| formula | case | method | remark | result |
|---|---|---|---|---|
| interstitial H in loosely packed, low-density amorphous InGaZnO4 (4.75 g/cm³) | sample #4, 168 atoms | HSE06 (relaxed in HSE06) | a learned potential made the glass; not checked against measurements; the RPA puts such levels lower in energy | conduction band minimum minus the (+1/-1) transition level from the lowest formation energy over sites in each charge state (only the hydride included for -1) -0.39 eV; trap depth below E_C of the (+1/-1) level, with the energetically preferred site taken for each charge -0.18 eV |
| hydrogen interstitial defect in amorphous In-Ga-Zn oxide of metal composition In:Ga:Zn = 1:4:1 | mean across sites | HSE06 (relaxed in HSE06) | a learned potential made the glass; not checked against measurements; the RPA puts such levels lower in energy; some of its traps are shallow in r2SCAN, and may ionise in a larger cell | (+/−) thermodynamic transition level below the conduction band edge -0.31 eV; depth of the ε(+1/-1) transition level below the CBM, after any downhill hop at each charge -0.33 eV |
| oxygen interstitial defect in amorphous In-Ga-Zn oxide of metal composition In:Ga:Zn = 2:1:2 | at a site where it rests at charge 0 as a peroxide ion, with O bonded to Zn at 2.10 Å, In at 2.20 Å, In at 2.21 Å, and O bonded to In at 2.28 Å, In at 2.41 Å, In at 2.51 Å | hybrid DFT (HSE06) | a learned potential made the glass; not checked against measurements, and a related check on crystals missed; the RPA puts such levels lower in energy; one site in one model | (0/2−) thermodynamic transition level below the conduction band edge 0.89 eV |
| interstitial H in amorphous In-Ga-Zn oxide (In:Ga:Zn = 10:1:1) | mean over samples | HSE06 (relaxed in HSE06) | a learned potential made the glass; not checked against measurements; the RPA puts such levels lower in energy | conduction band minimum minus the (+1/-1) transition level from the lowest formation energy over sites in each charge state (only the hydride included for -1) -1.23 eV |